Computed values

PET-OMAD-S (machine-learned potential) run on Zn3SnHg2S6 (P1), ε_[100] = -1.2%, uniaxial finished: energy relative to the unstrained cell = 0.484 meV/atom, uniaxial stress, positive in tension = -0.531 GPa